crystal; space group; system; expt.; theory; remark; effective mass of electrons [mₑ]
AlB₃N₄; P6̄m2; pressurized to 6 GPa; -; rev-vdW-DF2; -; 0.46
PbSiN₂; P3m1; (0001) biaxial strain, ε = +1%; -; PBE+D3(BJ); doubtful; 0.60
TlO4Cl; F-43m; -1.5% biaxial strain in the (001) plane; -; DFT (PBE); -; 0.80
rock-salt SrTe; Fm3̄m; (001) biaxial strain, ε = +1.6%; -; PBEsol+SOC; doubtful; 0.35
Sn₃HfO₈; P2; -; -; DFT (PBEsol); -; 0.27
TiAl₂BaO₆; R32; -; -; DFT (PBEsol); -; 1.01
TiK₂Cl₆; P2₁/c; -; -; DFT-LDA; doubtful; 3.13
rhombohedral TiBaO₃; R3m; -; TiBaO3 (P4mm): electron mass = 6.5 m_e; vdW-DF-cx; -; 0.90
Ca2SbH; P-6m2; at 6 GPa; -; SCAN; -; 1.04
AlSc₅N₆; P6̄m2; -; -; WC; -; 0.42
Al₃ScN₄; P3m1; pressurized to 4 GPa; -; DFT (PBEsol); -; 0.90
Bi2Te2S; -; sheet, +2% biaxial strain in its plane; -; PBE+D4; -; 0.09